Y₃La₂Ge₄ (space group P2₁/c, no. 14)
functional: r2SCAN+rVV10
V/N: 25.6 A^3/atom

BiO₅P (space group P2₁2₁2₁, no. 19)
functional: r²SCAN
V/N: 14.7 A^3/atom

Ga₄Ca₂Si₅O₁₈ (space group Cccm, no. 66)
functional: r²SCAN
V/N: 15.0 A^3/atom

Ga₃ScN₄ (space group Cm, no. 8)
functional: r²SCAN
V/N: 12.2 A^3/atom